Relaxed structures from a DFT study of interstitial C near the interface of Si4O5N2 on Si(001)

They can include metastable forms and reference structures, such as a clean host or a free molecule. Learned potentials proposed many of the starting structures, and made any amorphous part.

A periodic cell (CH6N22O54Si154, charge +2), relaxed in r2SCAN:
237
Lattice="11.5491 0 0 0 11.5491 0 -0.5436 -0.5228 28.8671" pbc="T T T"
O 10.887 7.276 0.133
O 4.618 5.906 0.152
O 0.411 11.345 0.301
O 3.332 11.283 0.374
Si 9.254 3.831 0.523
Si 4.322 7.541 0.488
Si 10.312 11.422 0.48
Si 2.123 3.523 0.624
Si 4.975 11.269 0.615
Si 5.042 3.326 0.665
Si 9.454 7.461 0.98
Si 2.083 7.639 0.987
C 5.195 5.164 1.085
Si 1.851 11.359 1.13
Si 9.587 1.801 1.783
O 5.442 7.702 1.794
Si 9.571 9.577 1.947
Si 1.815 5.532 2.001
Si 5.496 1.581 2.117
Si 1.838 1.834 2.242
Si 9.44 5.523 2.191
Si 5.553 9.514 2.283
Si 1.791 9.447 2.406
Si 5.683 6.099 2.578
Si 7.612 1.752 3.241
Si 11.354 1.864 3.411
Si 11.438 5.568 3.442
Si 7.642 9.577 3.383
Si 11.32 9.463 3.542
Si 3.707 1.74 3.621
Si 3.589 5.621 3.607
Si 7.666 5.662 3.678
Si 3.699 9.508 3.724
Si 7.561 -0.076 4.773
Si 7.53 3.612 4.805
Si 11.376 7.508 4.837
Si 11.362 11.461 4.79
Si 3.736 3.684 4.931
Si 11.398 3.704 4.863
Si 7.612 7.675 4.879
Si 3.693 7.548 4.989
Si 3.68 11.433 5.012
Si 9.465 -0.105 6.177
Si 1.764 3.697 6.242
Si 9.459 3.701 6.204
Si 5.672 7.563 6.25
Si 1.694 11.433 6.226
Si 5.67 11.424 6.218
Si 5.662 3.681 6.253
Si 1.714 7.547 6.258
Si 9.503 7.57 6.261
Si 1.754 1.777 7.599
Si 5.637 1.759 7.604
Si 9.465 1.781 7.582
Si 1.758 5.622 7.611
Si 5.667 5.626 7.597
Si 9.445 5.625 7.591
Si 1.724 9.508 7.562
Si 5.636 9.503 7.585
Si 9.48 9.529 7.569
Si 3.692 1.753 8.931
Si 3.709 5.635 8.945
Si -0.162 9.518 8.948
Si 3.663 9.508 8.894
Si 7.557 9.503 8.94
Si -0.16 1.772 8.954
Si 7.548 1.761 8.955
Si 7.553 5.632 8.985
Si 11.376 5.628 8.966
Si 3.671 -0.159 10.303
Si -0.148 -0.138 10.347
Si 7.535 -0.148 10.343
Si -0.159 3.682 10.307
Si 3.696 3.674 10.275
Si 7.53 3.678 10.294
Si -0.158 7.598 10.29
Si 3.671 7.604 10.271
Si 7.543 7.591 10.302
Si 9.449 3.638 11.627
Si 1.782 3.653 11.65
Si 5.606 3.684 11.644
Si 9.476 7.613 11.642
Si 5.592 7.666 11.624
Si 1.783 -0.16 11.714
Si 5.574 -0.154 11.678
Si 9.469 -0.146 11.698
Si 1.759 7.565 11.67
Si 9.488 5.614 12.843
Si 5.54 5.697 12.854
Si 5.567 1.761 13.031
Si 1.761 5.587 12.968
Si 1.758 1.761 13.082
Si 9.45 1.765 13.071
Si 1.812 9.466 13.093
Si 5.621 9.528 13.122
Si 9.457 9.5 13.084
Si 7.521 5.776 14.042
Si -0.21 5.435 14.251
Si 3.696 5.672 14.315
Si 7.484 1.723 14.389
Si -0.147 9.421 14.406
Si -0.178 1.708 14.451
Si 3.682 1.815 14.454
Si 3.717 9.46 14.536
Si 7.562 9.628 14.519
Si 7.325 3.859 15.282
Si -0.129 7.362 15.526
Si 7.525 7.55 15.588
Si -0.186 -0.238 15.814
Si 3.735 -0.103 15.823
Si -0.265 3.613 15.838
Si 3.612 3.81 15.756
Si 3.728 7.474 15.875
Si 7.622 -0.017 16.059
Si 9.064 3.853 16.743
Si 5.624 4.446 16.802
Si 9.48 7.079 16.769
Si 5.77 6.799 16.941
Si 1.677 6.877 16.927
Si 1.744 0.176 17.025
H 1.731 1.675 17.031
Si 1.697 4.375 17.065
Si 5.581 -0.051 17.309
N 9.274 5.424 17.4
Si 9.674 -0.046 17.477
O 8.303 2.751 17.77
O 1.353 7.838 18.225
O 5.361 10.102 18.208
O 6.047 3.953 18.345
N 5.65 1.342 18.415
N 9.757 7.625 18.408
O 10.235 1.108 18.53
O 1.966 3.712 18.548
O 6.255 6.976 18.501
O 9.455 10.226 18.455
Si 6.902 2.594 18.601
Si 9.68 5.997 18.939
Si 1.833 -0.059 19.357
O 11.11 5.427 19.447
Si 9.366 8.926 19.413
Si 4.414 9.93 19.545
N 3.551 -0.11 19.6
O 3.4 8.658 19.556
Si 1.792 8.367 19.683
Si 4.533 1.314 19.768
N 1.035 1.482 19.949
Si 7.111 7.054 19.876
Si 10.858 1.316 20.034
Si 1.908 3.034 20.023
N 7.78 8.652 20.008
N 1.171 9.984 20.045
O 7.405 2.308 20.104
N 8.455 5.91 20.11
N 3.476 2.52 20.551
O 1.331 7.094 20.675
O 7.552 -0.316 20.798
Si 0.423 5.692 20.802
O 10.35 9.014 20.753
O 5.393 9.696 20.812
O 10.596 -0.01 20.917
O 10.133 2.498 20.884
H 6.122 6.827 20.932
O 1.306 4.288 20.972
Si 6.998 9.736 21.056
Si 7.04 1.171 21.224
Si -0.123 10.178 21.162
N 5.359 1.145 21.323
Si 8.979 5.626 21.71
Si 3.868 1.599 22.036
N 10.712 5.86 22.009
H 2.878 0.519 22.062
Si 9.236 2.659 22.247
O 8.6 4.142 22.227
O 7.985 1.634 22.453
O 8.068 6.664 22.57
O 7.293 9.26 22.597
O 0.516 10.319 22.66
Si 7.2 7.807 23.296
O 5.61 7.418 23.367
O 10.169 2.439 23.544
O 3.949 2.019 23.615
H 1.254 4.789 23.688
Si 10.914 6.168 23.685
O 10.746 7.754 24.035
Si 0.999 10.852 24.128
O 2.524 -0.141 24.326
H 7.013 4.397 24.332
N 0.817 5.481 24.283
O 3.19 8.09 24.346
O 9.625 5.536 24.473
O 0.065 0.532 24.598
Si 4.675 7.525 24.676
Si 3.568 0.992 24.845
Si 10.503 1.653 24.904
N 7.797 7.748 24.912
N 0.852 9.465 25.127
N 7.068 4.954 25.175
Si 8.347 6.091 25.296
Si 10.873 8.747 25.309
O 4.905 0.259 25.407
O 4.561 6.058 25.405
O 9.764 9.911 25.412
O 9.224 0.928 25.6
Si 2.156 8.478 25.552
N 5.348 8.644 25.808
O 11.054 2.759 25.944
Si 1.288 5.536 25.93
O 2.973 1.901 26.045
Si 7.038 8.837 26.017
N 7.27 10.557 26.023
Si 5.689 5.151 26.159
O 1.79 7.047 26.241
Si 8.903 11.022 26.223
O 2.404 4.431 26.327
Si 5.933 -0.074 26.622
N 5.036 3.656 26.734
O 10.843 7.898 26.687
O 2.913 9.343 26.691
Si 3.328 3.238 26.896
N 8.81 6.161 26.934
N -0.051 5.239 26.989
Si 4.433 9.144 27.143
O 6.495 1.307 27.278
Si -0.497 3.607 27.303
Si 10.408 6.502 27.387
O 6.232 5.983 27.478
O 7.385 8.372 27.548
O 9.231 11.001 27.823
Si 6.023 2.747 27.857
Si 7.576 6.79 27.937
N 5.084 10.567 27.87
O 9.671 3.583 28.121
O 0.487 2.833 28.321
O 4.424 7.964 28.269
H 1.09 7.361 28.478
N 3.044 2.863 28.589
O 7.268 3.442 28.622

A periodic cell (CH6N22O54Si154, charge +2), relaxed in r2SCAN:
237
Lattice="11.5491 0 0 0 11.5491 0 -0.5436 -0.5228 28.8671" pbc="T T T"
O 10.926 7.21 0.186
O 3.293 11.345 0.33
O 0.391 11.382 0.304
Si 10.287 11.43 0.488
Si 9.33 3.839 0.555
O 5.029 6.02 0.55
Si 4.532 7.553 0.607
Si 4.951 11.251 0.591
Si 2.453 3.474 0.659
Si 5.366 3.23 0.76
Si 2.229 7.921 0.907
Si 9.452 7.456 0.979
Si 1.837 11.423 1.102
Si 9.544 1.794 1.806
O 5.483 8.047 1.833
C 2.435 4.779 1.934
Si 5.498 5.212 1.938
Si 9.528 9.59 1.938
Si 1.258 6.099 1.987
Si 5.527 1.436 2.125
Si 9.251 5.543 2.208
Si 1.837 1.865 2.282
Si 5.5 9.647 2.264
Si 1.789 9.572 2.473
Si 7.591 1.709 3.277
Si 3.61 5.288 3.317
Si 11.327 1.903 3.398
Si 7.308 5.627 3.423
Si 7.582 9.652 3.369
Si 11.273 9.531 3.531
Si 3.72 1.656 3.615
Si 11.144 5.711 3.57
Si 3.687 9.536 3.758
Si 7.466 3.656 4.719
Si 3.555 7.392 4.744
Si 7.421 7.628 4.701
Si 7.568 -0.078 4.821
Si 11.328 -0.039 4.806
Si 3.685 3.583 4.943
Si 11.358 3.745 4.853
Si 11.231 7.635 4.914
Si 3.642 11.407 5.083
Si 5.518 7.507 6.11
Si 9.443 -0.082 6.213
Si 1.72 3.695 6.233
Si 5.633 3.659 6.223
Si 9.383 3.732 6.155
Si 1.676 7.532 6.175
Si 9.284 7.586 6.197
Si 5.652 11.416 6.237
Si 1.648 -0.098 6.253
Si 5.605 5.625 7.542
Si 9.38 5.65 7.549
Si 5.552 9.443 7.52
Si 1.683 9.479 7.532
Si 1.699 1.789 7.619
Si 5.606 1.757 7.608
Si 9.419 1.824 7.574
Si 1.71 5.635 7.581
Si 9.39 9.521 7.551
Si 3.657 1.761 8.926
Si 3.667 5.639 8.915
Si 7.491 5.641 8.948
Si 11.321 5.64 8.928
Si 3.617 9.501 8.874
Si 7.469 9.488 8.91
Si 11.328 9.489 8.904
Si 7.51 1.772 8.957
Si 11.334 1.791 8.957
Si 3.635 -0.162 10.289
Si 7.482 -0.155 10.319
Si 11.353 -0.154 10.308
Si 3.659 3.686 10.264
Si 7.49 3.697 10.281
Si 11.35 3.704 10.296
Si -0.192 7.591 10.274
Si 3.636 7.599 10.258
Si 7.504 7.587 10.284
Si 1.748 3.667 11.638
Si 5.572 3.694 11.637
Si 9.412 3.654 11.616
Si 9.443 7.614 11.627
Si 5.562 7.667 11.618
Si 1.739 -0.164 11.689
Si 5.538 -0.152 11.674
Si 9.428 -0.158 11.672
Si 1.728 7.567 11.66
Si 9.465 5.622 12.839
Si 5.513 5.702 12.855
Si 5.545 1.77 13.025
Si 9.425 1.762 13.044
Si 1.743 5.595 12.963
Si 1.733 1.761 13.059
Si 1.789 9.469 13.084
Si 5.598 9.529 13.118
Si 9.435 9.499 13.072
Si 7.503 5.783 14.046
Si -0.226 5.447 14.248
Si 3.677 5.679 14.323
Si -0.199 1.71 14.436
Si 7.472 1.727 14.384
Si 3.657 1.815 14.445
Si -0.168 9.43 14.404
Si 3.699 9.463 14.537
Si 7.548 9.628 14.518
Si 7.316 3.864 15.283
Si -0.127 7.371 15.525
Si 7.519 7.552 15.594
Si -0.185 -0.227 15.815
Si 3.732 -0.098 15.823
Si -0.264 3.618 15.822
Si 3.606 3.809 15.753
Si 3.728 7.479 15.885
Si 7.627 -0.013 16.056
Si 9.07 3.861 16.742
Si 5.621 4.443 16.813
Si 9.486 7.083 16.778
Si 1.676 6.886 16.939
Si 1.747 0.173 17.038
H 1.724 1.672 17.041
Si 5.778 6.798 16.965
Si 1.697 4.374 17.071
Si 5.59 -0.047 17.31
N 9.296 5.426 17.407
Si 9.691 -0.031 17.498
O 8.313 2.754 17.758
O 1.364 7.852 18.235
O 5.38 10.101 18.2
O 6.058 3.946 18.35
N 5.672 1.339 18.419
N 9.781 7.63 18.41
O 1.978 3.697 18.544
O 6.299 6.963 18.514
O 9.484 10.231 18.462
O 10.247 1.125 18.554
Si 6.922 2.59 18.608
Si 9.72 6.001 18.948
Si 1.861 -0.062 19.376
Si 9.399 8.93 19.424
O 11.154 5.44 19.453
O 3.432 8.658 19.548
Si 4.446 9.929 19.546
N 3.581 -0.111 19.603
Si 1.824 8.37 19.693
Si 4.564 1.312 19.782
Si 7.156 7.048 19.895
N 1.064 1.476 19.961
Si 1.941 3.028 20.029
N 7.813 8.653 20.016
Si 10.886 1.317 20.059
O 7.446 2.303 20.102
N 8.509 5.911 20.127
N 1.208 9.984 20.073
N 3.507 2.517 20.555
O 1.382 7.091 20.679
O 7.586 -0.313 20.813
Si 0.472 5.691 20.812
O 10.388 9.009 20.76
O 5.428 9.698 20.809
O 10.615 -0.021 20.915
O 10.19 2.492 20.941
H 6.166 6.815 20.946
O 1.352 4.287 20.97
Si 7.032 9.736 21.07
Si 7.084 1.178 21.237
Si -0.093 10.18 21.187
N 5.4 1.156 21.33
Si 9.047 5.63 21.732
N 10.785 5.855 22.035
H 2.929 0.514 22.071
Si 3.908 1.604 22.053
O 8.654 4.148 22.243
Si 9.288 2.667 22.303
O 8.031 1.642 22.466
O 8.139 6.68 22.567
O 7.334 9.259 22.605
O 0.528 10.354 22.687
Si 7.256 7.801 23.306
O 5.668 7.406 23.356
O 3.981 2.035 23.624
O 10.195 2.475 23.627
H 1.376 4.78 23.718
Si 11.006 6.135 23.723
O 10.832 7.716 24.1
Si 1.018 10.879 24.163
O 2.537 -0.096 24.339
H 7.114 4.374 24.312
N 0.908 5.438 24.328
O 3.243 8.072 24.329
O 9.7 5.504 24.473
O 0.088 0.556 24.653
Si 4.727 7.497 24.666
Si 3.602 1.015 24.869
N 7.865 7.732 24.912
Si 10.525 1.672 24.986
N 7.149 4.946 25.146
N 0.898 9.474 25.138
Si 8.425 6.073 25.295
O 4.93 0.248 25.397
O 4.627 6.015 25.363
Si 10.93 8.74 25.357
O 9.814 9.9 25.443
Si 2.22 8.493 25.536
O 9.233 0.919 25.615
N 5.4 8.609 25.799
Si 1.41 5.539 25.975
Si 7.084 8.816 26.008
N 7.295 10.532 25.995
O 3.041 1.941 26.072
O 11.047 2.729 26.097
Si 5.772 5.134 26.134
O 1.857 7.072 26.244
Si 8.916 11.008 26.227
O 2.539 4.463 26.438
Si 5.958 -0.1 26.611
O 2.981 9.384 26.643
N 5.167 3.639 26.739
O 10.899 7.913 26.754
N 8.896 6.137 26.935
Si 3.48 3.239 26.957
N 0.06 5.261 27.025
Si 4.479 9.103 27.139
O 6.562 1.266 27.238
Si -0.301 3.626 27.416
O 6.312 6.001 27.419
Si 10.482 6.49 27.418
O 7.463 8.37 27.535
Si 6.199 2.734 27.832
O 9.217 11.004 27.832
Si 7.642 6.787 27.912
N 5.114 10.54 27.863
O 4.399 7.891 28.197
O 0.872 2.959 28.294
O 7.577 3.427 28.325
O 10.048 3.634 28.479
H 1.09 7.745 28.474
N 3.365 2.816 28.656

A periodic cell (CH6N22O54Si154, charge +1, net moment 1 μB), relaxed in r2SCAN:
237
Lattice="11.5491 0 0 0 11.5491 0 -0.5436 -0.5228 28.8671" pbc="T T T"
O 10.923 7.216 0.183
O 3.294 11.315 0.318
O 0.392 11.351 0.285
O 5.042 6.021 0.548
Si 10.295 11.418 0.488
Si 9.328 3.834 0.557
Si 4.536 7.55 0.608
Si 4.946 11.246 0.597
Si 2.438 3.458 0.689
Si 5.352 3.234 0.771
Si 2.235 7.915 0.91
Si 9.45 7.457 0.983
Si 1.835 11.392 1.105
Si 9.552 1.787 1.801
O 5.494 8.048 1.825
C 2.443 4.814 1.935
Si 5.505 5.219 1.945
Si 9.531 9.588 1.941
Si 1.247 6.115 1.979
Si 5.519 1.434 2.127
Si 1.843 1.821 2.247
Si 9.256 5.538 2.205
Si 5.506 9.648 2.265
Si 1.791 9.56 2.467
Si 7.591 1.706 3.27
Si 3.628 5.322 3.331
Si 11.342 1.902 3.388
Si 7.317 5.626 3.422
Si 7.585 9.649 3.372
Si 11.279 9.522 3.532
Si 3.71 1.655 3.617
Si 11.143 5.715 3.569
Si 3.691 9.533 3.755
Si 7.47 3.651 4.717
Si 3.57 7.401 4.745
Si 7.428 7.624 4.705
Si 7.568 -0.078 4.819
Si 11.332 -0.038 4.795
Si 11.364 3.742 4.841
Si 3.679 3.599 4.921
Si 11.228 7.632 4.915
Si 3.641 11.409 5.071
Si 5.526 7.506 6.117
Si 1.649 -0.107 6.247
Si 9.448 -0.086 6.206
Si 1.721 3.692 6.229
Si 5.629 3.66 6.213
Si 9.389 3.727 6.15
Si 1.679 7.528 6.171
Si 9.289 7.584 6.204
Si 5.65 11.411 6.233
Si 5.61 5.618 7.539
Si 9.382 5.643 7.549
Si 5.556 9.443 7.519
Si 1.68 9.476 7.524
Si 1.698 1.786 7.608
Si 5.604 1.757 7.597
Si 9.424 1.819 7.57
Si 1.713 5.633 7.575
Si 9.388 9.52 7.552
Si 3.655 1.76 8.919
Si 7.51 1.771 8.949
Si 3.668 5.636 8.912
Si 7.494 5.634 8.948
Si 11.325 5.635 8.927
Si 3.613 9.497 8.867
Si 7.47 9.488 8.913
Si 11.33 9.484 8.903
Si 11.338 1.786 8.955
Si 3.635 -0.164 10.28
Si 7.481 -0.156 10.319
Si 11.353 -0.158 10.308
Si 3.662 3.682 10.26
Si 7.492 3.69 10.282
Si 11.353 3.7 10.295
Si -0.192 7.589 10.275
Si 3.637 7.6 10.253
Si 7.506 7.584 10.283
Si 9.415 3.649 11.617
Si 1.751 3.662 11.637
Si 5.572 3.692 11.635
Si 9.443 7.607 11.628
Si 5.56 7.665 11.612
Si 1.743 -0.167 11.686
Si 5.535 -0.15 11.67
Si 9.428 -0.16 11.672
Si 1.73 7.562 11.658
Si 9.466 5.617 12.844
Si 5.519 5.702 12.852
Si 5.544 1.766 13.024
Si 9.426 1.759 13.048
Si 1.745 5.59 12.966
Si 1.734 1.758 13.06
Si 1.79 9.466 13.082
Si 5.6 9.528 13.114
Si 9.435 9.495 13.074
Si 7.501 5.78 14.044
Si -0.224 5.442 14.248
Si 3.683 5.676 14.317
Si -0.197 1.708 14.436
Si 7.469 1.726 14.382
Si 3.66 1.815 14.445
Si -0.165 9.425 14.402
Si 3.702 9.46 14.533
Si 7.547 9.625 14.516
Si 7.324 3.862 15.287
Si -0.129 7.367 15.527
Si 7.523 7.549 15.596
Si -0.186 -0.231 15.816
Si 3.734 -0.1 15.822
Si -0.265 3.614 15.829
Si 3.61 3.809 15.755
Si 3.73 7.474 15.883
Si 7.628 -0.014 16.057
Si 9.072 3.86 16.742
Si 5.626 4.44 16.811
Si 9.486 7.082 16.776
Si 1.679 6.881 16.933
Si 1.748 0.17 17.033
H 1.728 1.669 17.046
Si 5.78 6.795 16.96
Si 1.699 4.371 17.067
Si 5.592 -0.048 17.308
N 9.296 5.425 17.411
Si 9.688 -0.033 17.494
O 8.317 2.753 17.767
O 1.369 7.846 18.235
O 5.38 10.101 18.204
N 5.673 1.337 18.424
O 6.058 3.945 18.354
N 9.783 7.629 18.413
O 1.979 3.7 18.548
O 6.294 6.963 18.516
O 9.485 10.232 18.468
O 10.247 1.121 18.555
Si 6.923 2.591 18.608
Si 9.72 6 18.946
Si 1.86 -0.063 19.37
Si 9.399 8.929 19.423
O 11.152 5.437 19.459
Si 4.445 9.93 19.548
N 3.58 -0.111 19.609
O 3.431 8.658 19.555
Si 1.823 8.367 19.691
Si 4.564 1.311 19.784
Si 7.155 7.048 19.891
N 1.063 1.476 19.963
Si 1.94 3.028 20.028
N 7.813 8.653 20.017
Si 10.886 1.315 20.057
O 7.442 2.305 20.107
N 8.509 5.911 20.128
N 1.206 9.982 20.07
N 3.506 2.516 20.558
O 1.381 7.091 20.682
O 7.585 -0.313 20.817
Si 0.471 5.691 20.814
O 10.387 9.009 20.763
O 5.428 9.698 20.812
O 10.616 -0.021 20.918
O 10.19 2.489 20.944
H 6.169 6.816 20.946
O 1.351 4.286 20.975
Si 7.032 9.736 21.07
Si 7.081 1.178 21.239
Si -0.092 10.179 21.186
N 5.398 1.155 21.335
Si 9.045 5.63 21.731
N 10.782 5.855 22.036
H 2.928 0.512 22.076
Si 3.905 1.604 22.056
O 8.653 4.148 22.243
Si 9.287 2.666 22.304
O 8.03 1.642 22.469
O 8.136 6.678 22.568
O 7.333 9.258 22.605
O 0.533 10.355 22.684
Si 7.254 7.801 23.306
O 5.666 7.407 23.356
O 3.976 2.038 23.627
O 10.191 2.477 23.631
H 1.372 4.785 23.716
Si 11.001 6.138 23.724
O 10.828 7.72 24.096
Si 1.018 10.881 24.163
O 2.534 -0.09 24.345
H 7.111 4.374 24.315
N 0.904 5.442 24.327
O 3.241 8.07 24.326
O 9.695 5.508 24.474
O 0.084 0.556 24.648
Si 4.726 7.498 24.667
Si 3.599 1.021 24.877
N 7.862 7.734 24.912
Si 10.526 1.674 24.991
N 7.145 4.947 25.148
N 0.895 9.475 25.135
Si 8.42 6.075 25.299
O 4.928 0.253 25.399
O 4.626 6.014 25.361
Si 10.927 8.742 25.355
O 9.811 9.905 25.439
Si 2.218 8.495 25.534
O 9.235 0.922 25.621
N 5.398 8.611 25.798
Si 1.405 5.541 25.975
Si 7.08 8.819 26.009
N 7.292 10.536 25.993
O 3.039 1.946 26.079
O -0.491 2.729 26.097
Si 5.768 5.134 26.139
O 1.853 7.074 26.24
Si 8.914 11.009 26.232
O 2.535 4.466 26.433
Si 5.954 -0.098 26.617
O 2.982 9.388 26.635
N 5.16 3.642 26.746
O 10.895 7.914 26.749
N 8.892 6.141 26.936
Si 3.471 3.246 26.972
N 0.053 5.264 27.02
Si 4.476 9.105 27.141
O 6.555 1.271 27.241
Si -0.301 3.629 27.42
O 6.31 6.008 27.415
Si 10.479 6.493 27.419
O 7.461 8.373 27.534
Si 6.187 2.735 27.846
O 9.211 10.998 27.833
Si 7.64 6.79 27.917
N 5.114 10.539 27.864
O 4.391 7.887 28.19
O 0.866 2.976 28.309
O 7.565 3.43 28.335
O 10.03 3.636 28.459
H 1.1 7.734 28.474
N 3.351 2.834 28.667

A periodic cell (CH6N22O54Si154, charge +2), relaxed in r2SCAN:
237
Lattice="11.5491 0 0 0 11.5491 0 -0.5436 -0.5228 28.8671" pbc="T T T"
O 10.94 7.272 0.145
O 0.391 11.312 0.337
Si 2.22 3.69 0.433
O 3.311 11.289 0.354
Si 10.293 11.406 0.488
Si 9.343 3.82 0.55
O 5.324 5.998 0.606
Si 4.653 7.47 0.607
Si 4.962 11.246 0.61
Si 2.345 7.231 0.736
Si 5.213 3.275 0.768
C 1.926 5.416 1.009
Si 9.492 7.435 0.968
Si 1.848 11.296 1.124
Si 9.556 1.78 1.813
O 5.468 8.052 1.888
Si 9.544 9.559 1.954
Si 5.484 1.468 2.125
Si 1.836 1.928 2.133
Si 5.49 5.204 2.06
Si 9.346 5.517 2.217
Si 1.819 9.194 2.295
Si 5.516 9.652 2.297
Si 1.661 5.64 2.726
Si 7.578 1.715 3.26
Si 11.371 1.883 3.381
Si 7.608 9.639 3.388
Si 7.386 5.592 3.463
Si 11.354 9.428 3.484
Si 3.667 1.774 3.58
Si 11.137 5.61 3.726
Si 3.79 5.668 3.686
Si 3.643 9.561 3.71
Si 7.486 7.62 4.738
Si 7.572 -0.074 4.816
Si 7.497 3.629 4.762
Si 11.38 11.45 4.75
Si 3.602 -0.069 4.999
Si 11.341 3.638 4.956
Si 3.69 3.691 4.958
Si 3.719 7.62 5.007
Si 11.286 7.597 4.962
Si 1.657 -0.102 6.248
Si 9.477 -0.104 6.174
Si 5.65 3.673 6.248
Si 9.375 3.676 6.233
Si 9.34 7.576 6.237
Si 5.626 11.432 6.192
Si 1.738 3.693 6.281
Si 1.72 7.557 6.255
Si 5.67 7.587 6.263
Si 1.717 1.779 7.633
Si 5.606 1.759 7.601
Si 9.443 1.763 7.604
Si 1.73 5.638 7.619
Si 5.635 5.631 7.584
Si 9.401 5.63 7.579
Si 1.702 9.511 7.571
Si 5.606 9.532 7.586
Si 9.413 9.525 7.562
Si 3.669 1.753 8.94
Si 3.688 5.639 8.941
Si 3.641 9.513 8.9
Si 11.343 9.505 8.928
Si 7.515 1.749 8.96
Si 11.356 1.778 8.979
Si 7.518 5.633 8.98
Si 11.338 5.638 8.955
Si 7.516 9.528 8.952
Si -0.179 -0.152 10.337
Si 3.653 -0.154 10.313
Si -0.183 3.698 10.31
Si 3.674 3.682 10.275
Si 7.509 3.679 10.287
Si -0.184 7.599 10.285
Si 3.65 7.606 10.269
Si 7.514 7.597 10.29
Si 7.503 -0.139 10.364
Si 9.426 3.643 11.626
Si 1.761 3.662 11.65
Si 5.588 3.686 11.641
Si 9.449 7.617 11.633
Si 5.572 7.669 11.622
Si 1.755 -0.164 11.711
Si 5.55 -0.151 11.697
Si 9.45 -0.147 11.699
Si 1.738 7.569 11.664
Si 9.471 5.62 12.838
Si 5.523 5.701 12.85
Si 5.553 1.774 13.039
Si 1.748 5.597 12.965
Si 1.742 1.762 13.072
Si 9.439 1.765 13.065
Si 1.8 9.465 13.09
Si 5.604 9.527 13.125
Si 9.44 9.498 13.08
Si 7.508 5.781 14.046
Si -0.224 5.44 14.248
Si 3.685 5.681 14.317
Si 7.479 1.726 14.395
Si -0.161 9.42 14.402
Si -0.19 1.709 14.452
Si 3.664 1.818 14.456
Si 3.705 9.462 14.54
Si 7.55 9.628 14.521
Si 7.313 3.865 15.281
Si -0.128 7.364 15.524
Si 7.521 7.554 15.591
Si -0.184 -0.241 15.806
Si 3.728 -0.101 15.825
Si -0.264 3.618 15.83
Si 3.602 3.816 15.75
Si 3.728 7.48 15.881
Si 7.62 -0.017 16.057
Si 9.061 3.861 16.746
Si 5.617 4.452 16.805
Si 9.483 7.086 16.778
Si 1.676 6.889 16.939
Si 1.74 0.171 17.035
H 1.713 1.669 17.028
Si 5.775 6.805 16.958
Si 1.697 4.382 17.073
Si 5.581 -0.047 17.314
N 9.286 5.428 17.4
Si 9.684 -0.048 17.478
O 8.3 2.757 17.76
O 1.356 7.866 18.222
O 5.371 10.104 18.204
O 6.044 3.956 18.341
N 5.649 1.347 18.41
N 9.776 7.63 18.41
O 10.251 1.117 18.509
O 1.98 3.702 18.54
O 6.283 6.969 18.508
O 9.47 10.225 18.452
Si 6.9 2.597 18.599
Si 9.705 6.001 18.944
Si 1.847 -0.06 19.372
O 11.144 5.436 19.433
Si 9.387 8.931 19.424
O 3.416 8.662 19.547
Si 4.432 9.931 19.55
N 3.564 -0.111 19.598
Si 1.807 8.376 19.688
Si 4.542 1.315 19.777
N 1.048 1.483 19.944
Si 7.138 7.05 19.89
Si 10.87 1.323 20.02
Si 1.927 3.032 20.024
N 7.8 8.652 20.009
O 7.407 2.313 20.095
N 8.487 5.909 20.114
N 1.189 9.99 20.066
N 3.492 2.521 20.553
O 1.364 7.093 20.663
O 7.564 -0.31 20.779
O 10.135 2.511 20.845
Si 0.453 5.695 20.797
O 10.372 9.025 20.76
O 5.416 9.694 20.809
O 10.599 -0.004 20.893
H 6.145 6.816 20.937
O 1.33 4.289 20.961
Si 7.022 9.74 21.062
Si 7.051 1.173 21.219
Si -0.109 10.198 21.184
N 5.372 1.142 21.321
Si 9.024 5.637 21.721
N 10.758 5.87 22.003
H 2.894 0.531 22.071
Si 3.89 1.606 22.053
Si 9.256 2.662 22.226
O 8.635 4.15 22.222
O 7.999 1.646 22.437
O 8.119 6.697 22.547
O 7.342 9.28 22.596
O 0.519 10.387 22.678
Si 7.256 7.824 23.305
O 5.667 7.443 23.35
O 10.211 2.394 23.489
O 3.989 2.032 23.622
H 1.29 4.724 23.673
Si 10.988 6.159 23.688
O 10.835 7.74 24.062
Si 1.022 10.896 24.161
O 2.544 -0.088 24.342
H 7.125 4.373 24.292
N 0.892 5.448 24.258
O 3.256 8.112 24.321
O 9.681 5.531 24.435
O 0.093 0.567 24.664
Si 4.731 7.52 24.664
Si 3.615 1.017 24.876
Si 10.481 1.659 24.895
N 7.862 7.748 24.91
N 7.145 4.953 25.119
N 0.903 9.489 25.126
O 4.627 6.029 25.339
Si 8.418 6.083 25.285
Si 10.934 8.75 25.333
O 4.941 0.252 25.408
O 9.811 9.904 25.429
Si 2.219 8.5 25.526
O 9.204 0.905 25.551
N 5.403 8.614 25.817
O 10.892 2.832 25.912
Si 1.377 5.535 25.908
Si 7.087 8.823 26.026
N 7.293 10.543 26.029
O 3.062 1.944 26.078
Si 5.77 5.144 26.108
O 1.83 7.064 26.173
Si 8.92 11.012 26.22
O 2.525 4.476 26.346
Si 5.956 -0.084 26.641
N 5.153 3.665 26.737
O 10.906 7.914 26.718
O 2.974 9.339 26.679
Si 3.459 3.28 26.923
N 8.899 6.135 26.919
N 0.026 5.247 26.953
Si 4.483 9.096 27.162
O 6.515 1.291 27.3
Si -0.383 3.609 27.284
O 6.318 6.026 27.373
Si 10.489 6.498 27.395
O 7.485 8.368 27.546
O 9.253 11.034 27.821
Si 6.131 2.765 27.886
Si 7.652 6.776 27.91
N 5.109 10.543 27.878
O 0.794 2.761 27.997
O 4.457 7.905 28.248
O 7.497 3.445 28.437
O 9.995 3.58 28.383
H 1.213 7.319 28.406
N 3.252 2.965 28.639
